First-principles data

AlIn3P2AsSb (Cm); PET-OMAD-S (machine-learned potential); bulk modulus K 57 GPa